With rev-vdW-DF2, we obtain for the reaction Si2H6* → 2 SiH3* on Ru/Si-terminated CsCl-type RuSi(110) precovered with 3.1 PF3 per nm² (0.97 nm² cell) (remark: this method missed its lab check on clean surfaces' barriers; an adsorbate has partly split; it may split as it lands; the barrier may be too low, as DFT didn't follow the whole path) an activation barrier from the adsorbed reactant of 0.97 eV.

With r²SCAN+rVV10//rev-vdW-DF2, we obtain for *Al(N(CH<sub>3</sub>)<sub>2</sub>)2(Me-amd) → *Al(N(CH<sub>3</sub>)<sub>2</sub>)2 + *Me-amd over RuAl(110) (Al/Ru-terminated) (Me-amd: N,N'-dimethylacetamidinate) (remark: the same calculation in rev-vdW-DF2 missed its lab check; the slab's lower magnetic state isn't used) an activation barrier from the adsorbed reactant of 0.36 eV and an energy of the transition state relative to the gas-phase reactant of -2.68 eV.

Calculations on the reaction IrCp(CO)2* → Ir(CO)2* + (Cp)* on Ir(111) precovered with 5.0 O per nm² (1.61 nm² cell) with optB88-vdW//rev-vdW-DF2 (remark: the same calculation in rev-vdW-DF2 missed its lab check on clean surfaces' barriers; an adsorbate's ring lies on the surface, and has nearly left its metal; DFT didn't follow the whole path) yield an activation barrier from the adsorbed reactant of 0.44 eV.

Calculations on the reaction Al(CH3)2Cl* → Al(CH3)Cl* + CH3* on Al-terminated Al3Ta(110) precovered with 3.6 N(CH3)2 per nm² (1.4 nm² cell) with rev-vdW-DF2 (remark: this method missed its lab check on clean surfaces' barriers; the layer rearranges into a higher form than its reference, and a lower one may exist) yield an activation barrier from the adsorbed reactant of 0.61 eV and an energy of the transition state relative to the gas-phase reactant of -0.08 eV.

With RPBE//rev-vdW-DF2, we obtain for the reaction AlH3(N(CH3)3)* → AlH2(N(CH3)3)* + H* on Al-terminated NiAl(100) an activation barrier from the adsorbed reactant of 0.51 eV and an energy of the transition state relative to the gas-phase reactant of -1.43 eV.

With optB88-vdW//rev-vdW-DF2, we obtain for the reaction PH2* → PH* + H* on Co/Si-terminated CoSi2(110) (remark: the same calculation in rev-vdW-DF2 missed its lab check) an activation barrier from the adsorbed reactant of 0.39 eV.

With optB88-vdW//rev-vdW-DF2, we obtain for TiCl<sub>3</sub>(ads) → TiCl<sub>2</sub>(ads) + Cl(ads) on Ti<sub>5</sub>Si<sub>3</sub>(0001) with mixed Si/Ti termination (remark: the same calculation in rev-vdW-DF2 missed its lab check; the program warned about an electronic state) an activation barrier from the adsorbed reactant of 0.37 eV.

With optB88-vdW//rev-vdW-DF2, we obtain for the reaction CH2CCHC* → CH2C* + CHC* on Al-terminated Ni2Al3(10-11) (remark: the same calculation in rev-vdW-DF2 missed its lab check) an activation barrier from the adsorbed reactant of 1.66 eV.

Calculations on the dissociation of adsorbed CH<sub>3</sub>CH<sub>2</sub>OH into adsorbed CH<sub>2</sub>CH<sub>2</sub>OH and H on Rh(111) at an EtCp precoverage of 1.9 nm⁻² (1.57 nm² cell) with RPBE//rev-vdW-DF2 (remark: the reactant is unbound in this method, so this means little) yield an activation barrier from the adsorbed reactant of 0.82 eV.

With rev-vdW-DF2, we obtain for the reaction HCOOH* → CHOH* + O* on Ru(0001) precovered with 11.8 F per nm² (1.02 nm² cell) (remark: this method missed its lab check on clean surfaces' barriers) an activation barrier from the adsorbed reactant of 1.71 eV, a reverse activation barrier from the separately adsorbed products of 0.49 eV, an energy of the transition state relative to the gas-phase reactant of 0.36 eV and an energy of the transition state less that on the clean surface, both relative to the gas of 0.62 eV.

Calculations on the elementary step Pt(CH<sub>2</sub>CHCH)* + * → Pt* + CH<sub>2</sub>CHCH* on Pt(111) with rev-vdW-DF2 (remark: this method missed its lab check) yield an activation barrier from the adsorbed reactant of 0.66 eV.

Calculations on the reaction Al(Me-amd)(CH3)* → Al(Me-amd)* + CH3* on Al/Cu-terminated θ-CuAl2(101) (Me-amd: N,N'-dimethylacetamidinate) with r²SCAN+rVV10//rev-vdW-DF2 (remark: the same calculation in rev-vdW-DF2 missed its lab check) yield an activation barrier from the adsorbed reactant of 0.65 eV.